First-principles data

We ran DFT-LDA on a 2D sheet of ordered ZrS1.75Se0.25 [Cm] (3 layers thick) and found that its cleavage energy is 0.35 J m⁻². We ran rVV10 on a 2D sheet of VSe2 (vanadium diselenide) [P-6m2] (3 layers thick) and found that its cleavage energy is 0.46 J m⁻².